{"formula": "AuRu2Sc3", "sg": "P4/mmm, no. 123", "case": "(110) face, 9.2 Å thin film", "xc": "HSE06", "density of states within about 0.2 eV of the Fermi level [states/eV per atom]": 0.495}
{"formula": "Zn5Ag4", "case": "(100)-cut slab, ~8 Å thick ({110} of the parent cubic lattice)", "xc": "r²SCAN", "density of states within about 0.2 eV of the Fermi level [states/eV per atom]": 0.334}
{"formula": "hexagonal tantalum disilicide", "case": "(11-20) face, 10.3 Å thin film", "xc": "r²SCAN+SOC", "density of states within about 0.2 eV of the Fermi level [states/eV per atom]": 0.420}
{"formula": "SnRh3", "sg": "Pm-3m, no. 221", "case": "(111) face, 11.3 Å thin film", "xc": "rev-vdW-DF2", "density of states within about 0.2 eV of the Fermi level [states/eV per atom]": 1.132}
{"formula": "CuPt2Co2", "sg": "Imm2, no. 44", "case": "(010) face, 7.2 Å thin film", "xc": "r²SCAN", "density of states within about 0.2 eV of the Fermi level [states/eV per atom]": 0.688, "spin polarisation near the Fermi level [%]": -50.15, "largest spin moment on one atom [μB]": 2.161}
{"formula": "Y2RhSn", "sg": "P21/m", "xc": "optB88-vdW", "density of states within about 0.2 eV of the Fermi level [states/eV per atom]": 0.507}
{"formula": "IrRh2NiAl4", "sg": "R-3m", "xc": "HSE06", "density of states within about 0.2 eV of the Fermi level [states/eV per atom]": 0.463}
{"formula": "Cu2Ag3", "sg": "I4/mmm, no. 139", "case": "(110) face, 4.0 Å thin film", "xc": "r²SCAN", "remark": "doubtful", "density of states within about 0.2 eV of the Fermi level [states/eV per atom]": 0.266}
{"formula": "PdRh5Y6", "sg": "Cmmm, no. 65", "case": "(010) face, 7.2 Å thin film", "xc": "HISS", "remark": "doubtful", "density of states within about 0.2 eV of the Fermi level [states/eV per atom]": 0.454}
{"formula": "La2NiSn4", "sg": "Amm2", "xc": "WC", "density of states within about 0.2 eV of the Fermi level [states/eV per atom]": 0.503}
{"formula": "IrY2Si", "sg": "Amm2, no. 38", "case": "(010) face, 6.2 Å thin film", "xc": "r²SCAN+D3(BJ)-ATM+SOC", "density of states within about 0.2 eV of the Fermi level [states/eV per atom]": 0.733}
{"formula": "Al2In4Sr3", "sg": "C2/m, no. 12", "xc": "vdW-DF", "density of states within about 0.2 eV of the Fermi level [states/eV per atom]": 0.416}
{"formula": "Zr2Hf", "sg": "Cmcm, no. 63", "case": "(001) face, 5.1 Å thin film", "xc": "r²SCAN", "density of states within about 0.2 eV of the Fermi level [states/eV per atom]": 1.527}
{"formula": "SrCu3Ge2", "sg": "C2/m", "case": "(110) surface, 3.9 Å film", "xc": "r²SCAN", "density of states within about 0.2 eV of the Fermi level [states/eV per atom]": 0.516}
{"formula": "In2Mg3Ca3", "sg": "P-62m, no. 189", "case": "(10-10) face, 20.8 Å thin film", "xc": "r²SCAN", "density of states within about 0.2 eV of the Fermi level [states/eV per atom]": 0.668}
{"formula": "CaScPt2Al", "sg": "I-4m2", "case": "(100) surface, 6.2 Å film", "xc": "GGA-PBEsol", "density of states within about 0.2 eV of the Fermi level [states/eV per atom]": 0.544}
{"formula": "Sn3FeLa", "sg": "I4mm, no. 107", "case": "(100) face, 4.7 Å thin film", "xc": "GGA-PBEsol", "density of states within about 0.2 eV of the Fermi level [states/eV per atom]": 0.840, "spin polarisation near the Fermi level [%]": -60.06, "largest spin moment on one atom [μB]": 2.470}
{"formula": "Sn6Fe4Y", "case": "(001)-cut slab, thickness t ≈ 9 Å (ordered-cell indices), Ge substitution at the outermost Sn sites", "xc": "r²SCAN", "density of states within about 0.2 eV of the Fermi level [states/eV per atom]": 0.601, "spin polarisation near the Fermi level [%]": -27.97, "largest spin moment on one atom [μB]": 2.519}
{"formula": "Pt4V", "sg": "I4/m, no. 87", "xc": "r²SCAN", "density of states within about 0.2 eV of the Fermi level [states/eV per atom]": 1.147}
{"formula": "CrTa4", "case": "(100)-cut slab, ~7 Å thick ({210} of the parent cubic lattice)", "xc": "r²SCAN", "density of states within about 0.2 eV of the Fermi level [states/eV per atom]": 1.044}
{"formula": "Sc5SbSe5", "case": "(100)-cut slab, thickness t ≈ 12 Å (ordered-cell indices), Al substitution at the outermost Sc sites", "xc": "r²SCAN", "density of states within about 0.2 eV of the Fermi level [states/eV per atom]": 0.218}
{"formula": "VHf2Te6", "sg": "C2/m, no. 12", "case": "atomically thin sheet, thickness of 2 layers", "xc": "rVV10", "remark": "doubtful", "density of states within about 0.2 eV of the Fermi level [states/eV per atom]": 0.527}
{"formula": "orthorhombic iridium monosilicide", "case": "(110) face, 9.8 Å thin film", "xc": "HSE06", "density of states within about 0.2 eV of the Fermi level [states/eV per atom]": 0.223}
{"formula": "Pt2TiScCa", "sg": "I-4m2, no. 119", "case": "(100) face, 10.9 Å thin film", "xc": "HISS", "density of states within about 0.2 eV of the Fermi level [states/eV per atom]": 0.627}
{"formula": "MoHfO4", "sg": "Cmmm, no. 65", "case": "(100) face, 13.4 Å thin film", "xc": "r²SCAN", "density of states within about 0.2 eV of the Fermi level [states/eV per atom]": 0.297, "spin polarisation near the Fermi level [%]": 100, "largest spin moment on one atom [μB]": 1.346}
{"formula": "TiNb2Ga2", "sg": "P4/mbm", "case": "(100) surface, 13.6 Å film", "xc": "GGA-PBEsol", "density of states within about 0.2 eV of the Fermi level [states/eV per atom]": 1.013}
{"formula": "Zn2IrTi", "sg": "P21/m, no. 11", "case": "(100) face, 9.9 Å thin film", "xc": "GGA-PBEsol", "density of states within about 0.2 eV of the Fermi level [states/eV per atom]": 0.625}
{"formula": "InPdTiZr", "sg": "P4mm, no. 99", "case": "(110) face, 6.4 Å thin film", "xc": "MGGAC", "density of states within about 0.2 eV of the Fermi level [states/eV per atom]": 0.745}
{"formula": "Ga3RhSc2", "sg": "P63/mmc, no. 194", "case": "(10-10) face, 4.5 Å thin film", "xc": "r²SCAN", "density of states within about 0.2 eV of the Fermi level [states/eV per atom]": 0.718}
{"formula": "Pd2La2Te", "sg": "P4/mbm, no. 127", "case": "(100) face, 7.8 Å thin film", "xc": "mBEEF", "density of states within about 0.2 eV of the Fermi level [states/eV per atom]": 0.580}
{"formula": "MgMnPd6", "sg": "I4mm", "case": "(100) surface, 5.8 Å film", "xc": "r²SCAN", "density of states within about 0.2 eV of the Fermi level [states/eV per atom]": 0.652, "spin polarisation near the Fermi level [%]": -2.43, "largest spin moment on one atom [μB]": 4.252}
{"formula": "Au4Ca5Ge", "sg": "P4/mmm, no. 123", "case": "(110) face, 10.0 Å thin film", "xc": "HISS", "density of states within about 0.2 eV of the Fermi level [states/eV per atom]": 0.472}